Calculated properties

HSE06+D3 gives C16H4F6P2Se2 [P-1] (at 3 GPa) a calculated minimum direct band gap of 1.962 eV. PBEsol predicts that CaBr2 [Pnma] has a bulk modulus B0 of 12 GPa. PET-MAD-S 1.6+D3(BJ) (machine-learned potential) gives C6H2F4O2 [P2_1/c] (ε_biax = +3% in the (010) plane, all other strains zero) (remark: without LO-TO splitting) an ω_max(Γ) of 3494 cm⁻¹. WC gives CrB-type ScSi (biaxially strained by +3% in the (100) plane) a volume of 18.4 Å3/atom. PET-OMat-S (machine-learned potential) gives Hg3Zn2Te5 [Cm] a bulk modulus B0 of 36 GPa. HSE06 gives Mn2BaAs2O [P4/mmm] (moments aligned in the same direction) a largest on-site spin moment of 4.165 μ_B. r2SCAN gives Sn5STe4 [Imm2] (at 6 GPa) a volume of 27.9 Å3/atom. OFR2 gives Nb2B3 [Cmcm] a mean density of states in a window of roughly ±0.2 eV centred on EF of 0.277 states/eV per atom. PBEsol predicts that SnPbSeTe [P2/m] has a bulk modulus B0 of 49 GPa. PBEsol+SOC predicts that Bi2UO6 [P-3m1] (biaxially strained by +0.5% in the (0001) plane) has a calculated band gap of 1.39 eV. r2SCAN gives ZnHg3S2Se2 [P3m1] (+0.5% strain applied along the [1-100] axis) a calculated band gap of 0.00 eV. LDA predicts that Al2SeS [P21/m] has a volume of 22.5 Å3/atom.